{"compound": "RaOs2F12", "space_group": "P-1", "system": "189Os Mössbauer spectrum", "method": "r²SCAN+rVV10", "isomer shift against a source of ¹⁸⁹Ir (Os) [mm/s]": 0.22}
{"compound": "Pt8In2Bi", "space_group": "P4/mmm", "method": "r2SCAN meta-GGA", "interband ε2 (0.5 eV)": 28, "interband ε2 (0.75 eV)": 37, "interband ε2 (1 eV)": 65, "interband ε2 (1.25 eV)": 65, "interband ε2 (1.5 eV)": 45, "interband ε2 (2 eV)": 33}
{"compound": "Hf3Zr3FeGa2", "space_group": "P-62m", "method": "r2SCAN meta-GGA", "mean Bader charge (Hf) [e]": 0.81, "mean Bader charge (Zr) [e]": 1.03, "mean Bader charge (Fe) [e]": -2.17, "mean Bader charge (Ga) [e]": -1.68}
{"compound": "Sc3Rh2Ga", "space_group": "P4/mmm", "method": "r2SCAN meta-GGA", "electrons per atom (filled shells, Sc 3d)": 1.8, "band centre from the Fermi level (filled shells, Sc 3d) [eV]": -2.46, "electrons per atom (filled shells, Rh 4d)": 8.4, "band centre from the Fermi level (filled shells, Rh 4d) [eV]": -2.93, "electrons per atom (filled shells, Ga 4s)": 1.2, "band centre from the Fermi level (filled shells, Ga 4s) [eV]": -6.66}
{"compound": "LiTl3Zr3S8", "space_group": "R-3m", "method": "r²SCAN shifted to the HSE06 gap", "refractive index at 589 nm (across c)": 3.06, "refractive index at 589 nm (along c)": 3.34}
{"compound": "KNiRhF6", "space_group": "Imma", "method": "HSE06 hybrid DFT", "sizes of the largest moments within atomic spheres (Ni) [μB]": 1.74}
{"compound": "BaTiGeO5", "space_group": "C2/c", "method": "r²SCAN + spin-orbit coupling", "valence spin splitting [meV]": 0.00, "valence spin splitting coefficient α [eV Å]": 0.00, "conduction spin splitting [meV]": 0.00, "conduction spin splitting coefficient α [eV Å]": 0.00}
{"compound": "K2B2Se7", "space_group": "C2/c", "method": "r²SCAN+rVV10", "mean Bader basin volume (K) [Å³]": 21.8, "mean Bader basin volume (B) [Å³]": 6.4, "mean Bader basin volume (Se) [Å³]": 32.2}
{"compound": "Hf3Co2Pd2As4", "space_group": "Pm", "method": "r2SCAN meta-GGA", "electrons per atom (filled shells, Hf 5d)": 3.1, "band centre from the Fermi level (filled shells, Hf 5d) [eV]": -3.13, "electrons per atom (filled shells, Co 3d)": 7.9, "band centre from the Fermi level (filled shells, Co 3d) [eV]": -2.03, "electrons per atom (filled shells, Pd 4d)": 9.2, "band centre from the Fermi level (filled shells, Pd 4d) [eV]": -3.65}
{"compound": "Sr2PtAu3Ge4", "space_group": "P-4m2", "method": "r2SCAN meta-GGA", "states at the Fermi level [per eV per atom]": 0.45}
{"compound": "ZnAl3", "space_group": "R-3m", "method": "r2SCAN meta-GGA", "width of hyperbolic range [eV]": 0.00, "mean interband ε2 from 800 to 2500 nm": 75}
{"compound": "PmGaTeO6", "space_group": "P-31c", "method": "r2SCAN meta-GGA", "electron mass (in the ab plane) [m_e]": 0.47, "electron mass (along c) [m_e]": 0.56}
{"compound": "YPTeSe3", "space_group": "P-1", "method": "r²SCAN+rVV10", "hole density of states mass [m_e]": 0.83, "effective density of valence states at 300 K [per cm³]": 1.9e+19, "distance to the next valence band [eV]": 0.63}
{"compound": "RbGd2CuSeS3", "space_group": "Cmcm", "method": "r2SCAN meta-GGA", "quadrupole coupling size (Gd) [MHz]": 96.8, "highest NQR line (Gd) [MHz]": 48.8, "field gradient Vzz (Cu) [×10²¹ V/m²]": -1.96, "field gradient's asymmetry (Cu)": 0.54, "quadrupole coupling size (Cu) [MHz]": 10.4, "highest NQR line (Cu) [MHz]": 5.45}
{"compound": "CsBiBe2Br8", "space_group": "R-3", "method": "r²SCAN+rVV10", "formation energy [eV per atom]": -1.19}
{"compound": "La4Sb2AsN2", "space_group": "C2/m", "method": "r²SCAN+rVV10", "interband ε2 (0.5 eV)": 4.6, "interband ε2 (0.75 eV)": 3.0, "interband ε2 (1 eV)": 3.9, "interband ε2 (1.25 eV)": 4.3, "interband ε2 (1.5 eV)": 4.2, "interband ε2 (2 eV)": 3.9}
{"compound": "RbLaCl4", "space_group": "Pnma", "method": "r²SCAN+rVV10", "volume [Å³ per atom]": 27.3}
{"compound": "CaAu2GeSe2S2", "space_group": "C2", "method": "r²SCAN+rVV10", "volume [Å³ per atom]": 24.5}
{"compound": "Zr2SiP3", "space_group": "P-4m2", "method": "r2SCAN meta-GGA", "colour CIELAB (L*)": 74, "colour CIELAB (a*)": 0.00, "colour CIELAB (b*)": -2, "colour CIELAB (C*)": 2}
{"compound": "BaMn(BO3)2", "space_group": "R-3", "method": "r²SCAN+U", "electron density of states mass [m_e]": 8.5, "effective density of conduction states at 300 K [per cm³]": 6.2e+20, "distance to the next conduction band of its spin [eV]": 0.34, "hole mass [m_e]": 4.6, "hole density of states mass [m_e]": 5.5, "effective density of valence states at 300 K [per cm³]": 3.2e+20}
{"compound": "Ga3O3(AsO4)", "space_group": "R3m", "method": "r2SCAN meta-GGA", "energy above hull [meV/atom]": 16, "cohesive energy [eV/atom]": 4.68, "density [g/cm³]": 5.18}
{"compound": "Mg30MnFeO32", "space_group": "Pmmm", "method": "r²SCAN+U", "energy above hull [meV/atom]": 7, "density [g/cm³]": 3.74}
{"compound": "RuSe2Br6", "space_group": "C2/m", "method": "r²SCAN+rVV10", "distance to the next valence band [eV]": 0.22}
{"compound": "NaUO(PO4)", "space_group": "C2/c", "method": "r²SCAN+U shifted to the HSE06 gap", "refractive index at long wavelengths": 1.71, "electronic permittivity": 2.92, "refractive index at 589 nm": 1.73, "birefringence at long wavelengths": 0.117, "birefringence at 589 nm": 0.125, "Abbe number": 47}
{"compound": "TiV2Au", "space_group": "Ama2", "method": "r2SCAN meta-GGA", "electrons per atom (filled shells, Ti 3d)": 3.0, "band centre from the Fermi level (filled shells, Ti 3d) [eV]": -1.60, "electrons per atom (filled shells, V 3d)": 4.0, "band centre from the Fermi level (filled shells, V 3d) [eV]": -1.35, "electrons per atom (filled shells, Au 5d)": 9.4, "band centre from the Fermi level (filled shells, Au 5d) [eV]": -5.79}
{"compound": "KCeCuTe3", "space_group": "Cmcm", "method": "r²SCAN+rVV10", "hole mass (along a) [m_e]": 0.57, "hole mass (along c) [m_e]": 2.7, "hole mass (along b) [m_e]": 17}
{"compound": "Y2Pd2Ga", "space_group": "Immm", "method": "r2SCAN meta-GGA", "formation energy [eV per atom]": -0.90}
{"compound": "Rh4Sb3Te5", "space_group": "R3", "method": "r2SCAN meta-GGA", "volume [Å³ per atom]": 22.5}
{"compound": "Sr2Pt3AuGe4", "space_group": "P-4m2", "method": "r2SCAN meta-GGA", "unscreened plasma energy of free electrons [eV]": 4.76, "least unscreened plasma energy over polarisations [eV]": 2.92, "lowest plasmon [eV]": 13.73, "plasmonic quality −ε1/ε2 at 633 nm": 0.70, "sunlight absorbed by an opaque piece [%]": 36, "daylight through a 10 nm film [%]": 37}
{"compound": "Pd3BiSb2", "space_group": "Cmcm", "method": "r2SCAN meta-GGA", "absorption of a small sphere in water (400 to 700 nm) [μm²/μm³]": 22, "absorption of a small sphere in water (700 to 1350 nm) [μm²/μm³]": 2.9}
{"compound": "RbGaSnTe3", "space_group": "Cmcm", "method": "r²SCAN+rVV10", "states at Fermi level with spin-orbit coupling [per eV per atom]": 0.06}
{"compound": "C5H5CuN3O5", "space_group": "Pnma", "method": "r²SCAN+rVV10", "effective density of valence states at 300 K [per cm³]": 1.5e+21, "distance to the next valence band of its spin [eV]": 0.00}